Simulation summary

[r2SCAN+rVV10] amorphous SiO2 with 2.1 OSiMe3 and 2.1 OH per nm², etch step (*O)3Si(OSi(CH3)3) + HF(g) + NH3(g) → (*O)3SiF + NH3(g) + Si(CH3)3(OH)(g) (HF replacing OSi(CH3)3, with NH3 as the proton's relay), at the Si that starts bonded to O at 1.59, O at 1.61, O at 1.65 and O at 1.65 Å, whose 1.59 Å bond breaks, 1.45 nm² cell (remark: this method missed its lab check on barriers; one patch of a glass that a learned potential made; one site of one small amorphous model; the saddle covers only part of the step): barrier from an intermediate, ΔEa = 1.23 eV, ETS (relative to separated reactants) = -0.73 eV, reverse activation barrier measured from an intermediate state = 0.84 eV, overall energy barrier (largest increase from any state to a subsequent one, including desorption) = 1.98 eV
[ωB97M-V//r2SCAN+rVV10] Ge(100)-(2×1):H,SH in which every dimer carries one SH and one H and every SH sits on the same side of the row, etch step (*Ge)2(*GeH)Ge(SH) + HF(g) + H2O(g) → (*Ge)(*GeH)GeF(SH) + *GeH + H2O(g) (HF breaking the Ge-Ge back bond, with H2O as the proton's relay), at the site Ge, initially S at 2.26 Å and Ge at 2.45, 2.46, 2.50 Å, surface cell of 1.28 nm² (remark: r2SCAN+rVV10 missed its lab check on barriers): activation energy from the adsorbed state = 2.33 eV, ETS relative to the separated reactants = 1.32 eV, activation energy of the reverse reaction, measured from the adsorbed products = 1.38 eV
[rev-vdW-DF2//r2SCAN+rVV10] otherwise clean Si(001)-2×1, reaction F* + H* → HF(g) (recombinative desorption) at the two atoms of one dimer (Si-F and Si-H), 2.36 nm² cell (remark: r2SCAN+rVV10 missed its lab check on barriers; a lower path may exist; no saddle was found): activation energy = 2.81 eV
[r2SCAN+rVV10] β-Si3N4(0001) with 6.0 NH2 and 6.0 NH per nm², reaction B-N-H* + AlCl3 → B-N-AlCl2* + HCl (next cycle's ligand exchange; following N-H* + BCl3 → N-BCl2* + HCl and then N-BCl2* + NH3 → N-BCl(NH2)* + HCl and then N-BCl(NH2)* + NH3 → N-B(NH2)2* + HCl; the grafted B is bonded to one NH of the surface), 1.50 nm² cell (remark: this method missed its lab check on barriers): activation energy from the adsorbed state = 0.81 eV, energy of the transition state with respect to the infinitely separated reactants = -1.46 eV, reverse barrier height measured from the adsorbed product state = 0.01 eV, overall energy barrier including desorption (largest rise from any state to a subsequent one) = 1.26 eV